Calculated properties

formula & system & theory & remark & log10 of the uptake rate on W(110) over that on SiO2 (150 °C) & log10 of the uptake rate on W(110) over that on SiO2 (250 °C) & log10 of the uptake rate on W(110) over that on SiO2 (350 °C) \\
\hline
bare W(110) versus amorphous SiO2 with 4.1 OH per nm² & initial uptake of tetrakis(ethylmethylamido)hafnium after the inhibitor aniline (100 Pa; a full layer wherever it stays), precursor at 10 Pa & transition-state theory on r2SCAN+rVV10 (no better than guessing on published processes) & this method missed its lab check on sticking probabilities; first steps on ideal surfaces, not a film's selectivity; one patch of a glass that a learned potential made; the slab has a lower form; this approach missed its lab check on selectivity; uptake on SiO2 may be too high; uptake on W(110) is rough & -2.1 & -3.9 & -5.0 \\